Calculated properties

Q: What does HSE06 give for La2PdCdSb2O2 [P-4m2] (remark: doubtful: it includes the strain energy of another functional's geometry)?
A: The formation energy is -1.92 eV/atom.

Q: What does PBEsol give for GaAl4P2As3 [I-4m2] (remark: without LO-TO splitting)?
A: The highest zone-center phonon is 428 cm-1.

Q: What does PBEsol give for monoclinic Ba4RuAu [C2/m]?
A: The bulk modulus is 13 GPa.

Task: estimate the HSE12 result for MgY2Ni4Si3 [P-4m2] (+0.5% biaxial strain in the (110) plane).
Answer: theoretical band gap 0.00 eV